Sr₂CuO₄ (space group I4/mmm, No. 139), ε_[001] = +3%, uniaxial by LDA → average Poisson strain -0.685 %
Sr₂NbZrO₆ (space group P4/mmm, No. 123), under 15 GPa pressure by AM05 → electronic density of states near the Fermi level (within about 0.2 eV) 0.186 states/eV per atom
Al₅PAsSb₃ (space group R3m, No. 160) by PBEsol → mass density 3.852 g/cc, nearest-neighbor distance averaged over all atoms 2.517 Å, a 4.192 Å, lattice parameter c 51.52 Å, ⟨dNN⟩ (Al site, 4-fold coordination) 2.573 Å
LiBSiO₄ (space group I4̄, No. 82) by GW (G₀W₀@PBEsol) → calculated bandgap energy 9.43 eV
InGaAl₂Sb₄ (space group P4̄m2, No. 115), ε_[110] = +2%, uniaxial by HSE06@PBE → calculated Eg^dir 0.810 eV
Sc₂PbSnO₆ (space group R3̄, No. 148) by PBE → elastic modulus C33 202.2 GPa, elastic modulus C44 45.19 GPa, Poisson's ratio (Voigt–Reuss–Hill average) 0.300, longitudinal sound velocity vl (polycrystalline) 5.822 km s⁻¹, shear sound speed (polycrystalline) 3.113 km s⁻¹, Debye temperature ΘD from the average sound velocity 423.8 K
GaS, sheet, +1.5% uniaxial strain in its plane, at right angles to a shortest lattice vector by PBEsol → valence band maximum below the vacuum level 6.21 eV
Ti₂CN (space group P3m1, No. 156) by PBE → electronic density of states near the Fermi level (within about 0.4 eV) 0.311 states/eV per atom, energy relative to the ordered P3̄m1 structure -10.98 meV atom⁻¹
GeSn₂N₄ (space group P2₁/m, No. 11), under +3.6% shear between [100] and [010] by r2SCAN+D3(BJ) → calculated bandgap energy 1.06 eV
PbGe3Si2N8 (space group Pm), -1.2% uniaxial strain along [010] by PET-MAD-S 1.6 (machine-learned potential) → V/N 12.4 Å³ per atom
Sr₃Fe₂O₆ (space group I4/mmm, No. 139) by LDA → V/N 12.6 Å³ per atom
Pb₂SnS₄ (space group Ama2, No. 40) by HSE06@PBE → calculated Eg^dir 2.550 eV